Calculated properties

r2SCAN gives oxygen-deficient ferroelectric o-phase ZrO2 (Pca2_1), uncompensated, O-site vacancy fraction 1.56% ((111) film at -2% biaxial strain, Zr32O63 cell, uniform polarization reversal through the tetragonal structure) (remark: not checked against measurements) a ferroelectric switching energy barrier of 29.2 meV per formula unit, an energy difference between the reversed and initial states at fixed dopant positions of -2.0 meV per formula unit and a Psp (half the switching charge along c) of 56.6 μC/cm2.

binary-encounter-Bethe (BEB) theory on Hartree-Fock orbitals with an ωB97M-V threshold gives gaseous TiCl2Br (name: bromodichlorotitanium) (remark: not checked against measurements; its ionization threshold is unsure) a total cross section for ionization by electron impact at 10 eV of 0.0281 Å², a total cross section for ionization by electron impact at 12 eV of 0.140 Å² and a total cross section for ionization by electron impact at 15 eV of 1.68 Å².

ωB97M-V/SMD//B3LYP-D4 gives H3PO4-mediated Si–N bond breaking with H3O⁺ participation in the Si(OH)3-NHSiH3 cluster model of SiN_x in aqueous media (3 further explicit waters, etchant at 1 mol/L, its parts already together, associative path) (remark: this method missed its lab check; ωB97M-V's Si-N barriers are far below those from measured etch rates) an effective activation Gibbs energy at 25 °C (maximum rise above the lowest preceding minimum, reactants included) of 40.2 kJ mol⁻¹ and a log10 of the Eyring rate constant per bond (s⁻¹) at 25 °C and 1 M preassociated etchant of 5.7.

rev-vdW-DF2 predicts that the band of the Si-O stretch of O bonded to Hf and Si (mixed with the Hf-O stretch of O bonded to Hf and Si; one mode per cell) at the reacting site after the step Hf-O-H* + ZnEt2 → Hf-O-ZnEt* + C2H6 (earlier: HfCl4 binds at O-H and loses Cl as HCl, then H2O replaces the grafted group's Cl with OH, releasing HCl (three times)) on α-cristobalite SiO2(101) with 4.9 single silanols per nm² (1.6 nm² cell) (remark: such values missed their lab check in r2SCAN+rVV10; the product may have lower forms) has a harmonic frequency of 1014 cm⁻¹.

r2SCAN ΔSCF on HSE06 geometries gives a Si atom (bonded to 1 H at 1.80 Å and 4 C at 1.89 to 1.93 Å; bonded to the added H; 5.3 Å into the 4H-SiC from the interface) at interstitial H (charge -1; 6.8 Å into the 4H-SiC from the interface) in a stack of nitrided SiO2 on 4H-SiC(11-20) (remark: atoms' shifts narrowly missed their lab check; one small model of the interface; the frozen core made Si's shifts 12% too large in test molecules) a Si 2p binding energy shift with respect to the same atom without the defect of -0.55 eV.

r2SCAN+rVV10 predicts that a HfS2-supported HfSSe layer (Se-Hf-S bottom to top) in the registry halfway between AbC AbC and AbC BcA (sites lettered from the bottom, anions in capitals, strained to a common lattice) (remark: not checked against measurements) has a ΔE_stack vs. AbC AbC of 23.24 meV per unit cell, a perpendicular distance between facing atomic planes of neighbouring layers of 3.236 angstrom and a change in electrostatic potential from the bottom vacuum to the top vacuum of 41.1 mV.

HISS gives an O dangling bond (backed by three Hf) with added H near the interface of amorphous HfO2 on monolayer MoS2 (1.5 Å into the amorphous HfO2 from interface 2) (remark: one site in one model; a lower structure may be missing; not checked against measurements) a passivation reaction energy (negative = exothermic) with H2 molecules as the reservoir, EF at mid-gap of monolayer MoS2 of -2.16 eV.

rev-vdW-DF2 gives the band of the Ru-C stretch of CH bonded to two C and Ru (mixed with the skeletal bend at CH bonded to two C and Ru; one mode per cell) at the reacting site after the step C5H5* → C5H4* + H* (earlier: Cp is adsorbed alone) on pristine Ru(0001) (1.0 nm² cell) (remark: such values missed their lab check in r2SCAN+rVV10; the product may have lower forms) a harmonic frequency of 377 cm⁻¹.

r2SCAN+rVV10 predicts that the etch step (*Ge)(*GeF)GeF2 + F(g) → (*GeF)GeF3 + *Ge• (F• breaking the Ge-Ge back bond; once the site has reacted with 1 F2) on Ge(110) with every top Ge atom bearing a single F (1.36 nm² cell) (remark: not checked against measurements) has a reaction energy with the separated reactants as the zero of energy of -3.50 eV and an energy of reaction at the most stable site found, referenced to the separated reactants of -3.64 eV.

r2SCAN predicts that a Zn atom (bonded to 4 O; 3.32 Å from the defect) at interstitial H (charge -1; as H on metal; nearest metals Zn at 1.9 Å, In at 1.9 Å, Zn at 2.2 Å, Zn at 2.5 Å and Zn at 3.2 Å) in amorphous In-Ga-Zn oxide (In:Ga:Zn = 1:1:4) (remark: not checked against measurements; a learned potential made the glass; usually not the lowest form at this charge; includes a lasting rearrangement of the glass; without the cell's charged background, about 0.2 eV higher per unit of positive charge; with the core hole its sign may differ) has an initial-state Zn 1s binding energy relative to the average for zinc in the defect-free film of -0.43 eV and an initial-state zinc 1s core-electron binding energy minus that of the same atom without the defect of 0.05 eV.

r2SCAN predicts that an O atom (bonded to 3 In and 1 Zn; 2.62 Å from the defect) at interstitial H (charge -1; as a hydroxyl; nearest metals Zn at 2.3 Å, Zn at 2.4 Å, Zn at 2.7 Å, In at 2.7 Å and In at 3.0 Å) in amorphous ternary oxide containing indium and zinc in a mole ratio of 2 to 1 (remark: not checked against measurements; a learned potential made the glass; it may ionize in a larger cell; metals trap two of the electrons, and in HSE06 such forms are almost never as stable as charge +1; without the cell's charged background, about 0.2 eV higher per unit of positive charge; with the core hole its sign may differ) has an initial-state O 1s binding energy relative to the average for oxygen in the defect-free film of 0.24 eV and an initial-state oxygen 1s core-electron binding energy minus that of the same atom without the defect of 0.03 eV.

harmonic transition-state theory on r2SCAN+rVV10//rev-vdW-DF2 predicts that the reaction CO2* → CO* + O* on Si-terminated Mo3Si(110) precovered with 3.0 CO per nm² (1.35 nm² cell) (remark: the same calculation in rev-vdW-DF2 missed its lab check on clean surfaces' barriers) has a log10 of the forward rate constant in s⁻¹ at 200 °C of 8.1, a log10 of the forward rate constant in s⁻¹ at 300 °C of 9.1, a log10 of the forward rate constant in s⁻¹ at 400 °C of 9.9 and a log10 of the reverse rate constant in s⁻¹ at 300 °C, per site at unit coverages of -1.3.